At the GFN1-xTB (tight binding) level, GeSi3 (space group P3m1) (-1.5% biaxial strain in the (0001) plane) (remark: doubtful) shows an average electron effective mass of 0.43 m0.
According to GGA-PBEsol, SrCaSi (space group Pnma, no. 62) (+1% isotropic strain within the (001) plane) has an average electron effective mass of 0.23 m0.
In experiments on AlAs (zincblende, F-43m), the electron mass is 0.35 m_e (X minimum). At the LAK level, AlAs (space group Pa-3) shows an average electron effective mass of 0.11 m0.
According to GGA-PBE, Sr<sub>2</sub>CaZr<sub>3</sub>O<sub>9</sub> (space group P4/mmm, no. 123) (at a pressure of 4.5 GPa) has an average electron effective mass of 0.48 m0.
According to GGA-PBEsol, Ca<sub>3</sub>ZnO<sub>4</sub> (space group P4/mmm, no. 123) has an average electron effective mass of 0.39 m0.
According to r²SCAN, Ag<sub>2</sub>BiGaO<sub>4</sub> (space group P-3m1, no. 164) has an average electron effective mass of 0.39 m0.
According to vdW-DF-cx, CsInMoS<sub>4</sub> (space group F-43m, no. 216) has an average electron effective mass of 0.88 m0.
At the PBE+D4 level, Sb4S2TeSeI4 (space group Pm) (+1.2% shear strain between [010] and [100]) shows an average electron effective mass of 0.31 m0.
At the RPBE+U level, calcite-type indium borate shows an average electron effective mass of 0.45 m0.
According to r²SCAN, HfGeO<sub>4</sub> (hafnium germanate) (space group I4<sub>1</sub>/a, no. 88) (shear strain of +4.5% between the [100] and [001] directions) (remark: doubtful) has an average electron effective mass of 0.78 m0.
At the optB88-vdW level, Y<sub>2</sub>HfTiO<sub>7</sub> (space group Cm, no. 8) shows an average electron effective mass of 2.45 m0.
At the r²SCAN level, ordered Ga<sub>0.25</sub>Al<sub>0.75</sub>N (space group P-4m2, no. 115) ((110) biaxial strain, ε<sub>∥</sub> = -3.6%, ε<sub>⊥</sub> = 0) shows an average electron effective mass of 0.37 m0.
According to GGA-PBEsol, ordered In<sub>0.2</sub>Al<sub>0.8</sub>N (space group R-3m, no. 166) (-0.75% isotropic strain within the (0001) plane) has an average electron effective mass of 0.50 m0.
According to r²SCAN, PbFCl-type zirconium oxysulfide has an average electron effective mass of 0.43 m0.
At the GGA-PBEsol level, Si3GeN4SeO (space group P1) shows an average electron effective mass of 0.68 m0.
According to GGA-PBE, ordered PbHf<sub>0.5</sub>Ti<sub>0.5</sub>O<sub>3</sub> (space group Amm2, no. 38) (remark: doubtful) has an average electron effective mass of 1.16 m0.
At the GGA-PBEsol level, Cs<sub>2</sub>CdPbBr<sub>6</sub> (space group Fm-3m, no. 225) (-1% isotropic strain within the (001) plane) shows an average electron effective mass of 0.26 m0.
At the LDA level, Cd<sub>4</sub>HgZnS<sub>6</sub> (space group Cm, no. 8) (at a pressure of 4 GPa) shows an average electron effective mass of 0.09 m0.
According to GGA-PBE, MgZn<sub>5</sub>O<sub>6</sub> (space group Cm, no. 8) (+1.6% isotropic strain within the (001) plane) has an average electron effective mass of 0.18 m0.
According to r²SCAN, an atomically thin sheet of CaI<sub>2</sub> (calcium iodide) has an average electron effective mass of 0.65 m0.
According to rev-vdW-DF2, B<sub>12</sub>GeC<sub>2</sub> (space group Cm, no. 8) (+2.4% strain applied along the [001] axis) (remark: doubtful) has an average electron effective mass of 0.42 m0.
According to r2SCAN+SOC, ordered Sn<sub>0.125</sub>Si<sub>0.875</sub>C (space group P3m1, no. 156) (+1.2% isotropic strain within the (0001) plane) has an average electron effective mass of 0.39 m0.
According to GGA-PBE, BaPbHf<sub>2</sub>O<sub>6</sub> (space group Pmm2, no. 25) has an average electron effective mass of 0.92 m0.
According to r²SCAN, BaMgF<sub>2</sub>Br<sub>2</sub> (space group Cm, no. 8) has an average electron effective mass of 0.91 m0.
According to r2SCAN+D3(BJ)-ATM, LaSc<sub>2</sub>LuO<sub>6</sub> (space group R3, no. 146) has an average electron effective mass of 1.78 m0.
According to r²SCAN, ordered BaZr<sub>0.5</sub>Ti<sub>0.5</sub>O<sub>3</sub> (space group Fm-3m, no. 225) has an average electron effective mass of 0.64 m0.
According to rSCAN, LuInTa2O8 (space group P2) (+1.5% biaxial strain in the (001) plane) has an average electron effective mass of 1.93 m0.
According to GGA-PBE, Al<sub>6</sub>PAs<sub>3</sub>Sb<sub>2</sub> (space group P3m1, no. 156) (at a pressure of 2 GPa) has an average electron effective mass of 0.15 m0.
According to r2SCAN+rVV10, Ga<sub>3</sub>SeS<sub>2</sub> (space group C2/m, no. 12) (remark: doubtful) has an average electron effective mass of 0.19 m0.
According to PBE+D3(BJ), ordered HfS<sub>0.25</sub>Se<sub>1.75</sub> (space group Cm, no. 8) (+1.2% isotropic strain within the (100) plane) (remark: doubtful) has an average electron effective mass of 0.48 m0.
According to r2SCAN+rVV10, TiPtS<sub>4</sub> (space group C2/m, no. 12) (constrained to the ZrPtS<sub>4</sub> lattice) has an average electron effective mass of 0.52 m0.
At the LDA level, ZrCl<sub>4</sub> (zirconium tetrachloride) (space group P2/c, no. 13) (shear strain of +2.25% between the [010] and [001] directions) shows an average electron effective mass of 2.14 m0.